DFT results

crystal & space group & method & result \\
\hline
K$_3$NaTl$_2$Br$_6$ & C2/m & r2SCAN+rVV10 & m$_e$* (DOS) 0.63 m_0; 300 K effective density of conduction-band states N$_C$ 1.2e+19 per cm³; splitting between the lowest and second-lowest conduction bands 1.03 eV; hole mass 3.5 m_0; density of states effective mass of holes 7.1 m_0; N$_v$ at 300 K 4.8e+20 per cm³ \\
Na3GaCr2O6 & C2/m & r2SCAN+U & m$_e$* (DOS) 10 m_0; 300 K effective density of conduction-band states N$_C$ 8.5e+20 per cm³; splitting between the lowest CB and the next like-spin CB 0.10 eV; hole mass 8.9 m_0; density of states effective mass of holes 20 m_0; N$_v$ at 300 K 2.2e+21 per cm³ \\